| Crystal | Functional | Remark | Thermodynamic threshold (T = 0 K) [eV] |
|---|---|---|---|
| the gas-phase dissociative ionization e⁻ + PtF2 → PtF⁺ + F + 2 e⁻ | PBE0-D3(BJ)//ωB97X-D3(BJ) | not checked against measurements; a ground state's spin is unsure | 14.36 |
| dissociative electron ionisation of an isolated CO molecule (products: C, O⁺, 2 e⁻) | B2GP-PLYP-D3(BJ)//ωB97X-D3(BJ) | not checked against measurements | 24.59 |
| gas-phase dissociative electron attachment e⁻ + SnH2Et2 → SnHEt2 + H⁻ | r²SCAN-D4//ωB97X-D3(BJ) | not checked against measurements | 2.41 |
| gas-phase ion-pair formation e⁻ + Si2Me6 → SiMe2(SiMe3)⁺ + CH3⁻ + e⁻ | PBE0-D3(BJ)//ωB97X-D3(BJ) | not checked against measurements | 9.77 |
| the gas-phase ion-pair formation e⁻ + MoF5(NH2) → MoF4(NH2)⁺ + F⁻ + e⁻ | B2GP-PLYP-D3(BJ)//ωB97X-D3(BJ) | not checked against measurements | 9.26 |
| PF₃⁻ formation via the gas-phase ion-pair process Au(PF₃) + e → PF₃⁻ + Au⁺ + e | PBE0-D3(BJ)//ωB97X-D3(BJ) | not checked against measurements | 10.30 |
| the gas-phase ion-pair formation e⁻ + CCl2I2 → CCl2I⁺ + I⁻ + e⁻ | ωB97M-V//ωB97X-D3(BJ) | not checked against measurements | 6.41 |
| the gas-phase dissociative ionization e⁻ + SH → S⁺ + H + 2 e⁻ | ωB97M-V//ωB97X-D3(BJ) | not checked against measurements | 14.06 |
| the gas-phase dissociative electron attachment e⁻ + AlCl2(NH3) → AlCl2⁻ + NH3 | ωB97M-V//ωB97X-D3(BJ) | not checked against measurements | -1.31 |
| gas-phase dissociative ionization e⁻ + GaH3(SMe2) → GaH2(SMe2) + H⁺ + 2 e⁻ | PBE0-D3(BJ)//ωB97X-D3(BJ) | not checked against measurements | 16.99 |
| electron-impact cracking of Co(SiCl₃)(CO)₄ gas to Co(SiCl₃)(CO)₃⁺ + CO + 2e⁻ | B2GP-PLYP-D3(BJ)//ωB97X-D3(BJ) | not checked against measurements; the double hybrid and the other functionals disagree; spin-contaminated | 11.11 |
| dissociative ionization of gaseous NHBr into NH + Br⁺ + 2 e⁻ by electron impact | r²SCAN-D4//ωB97X-D3(BJ) | not checked against measurements | 14.11 |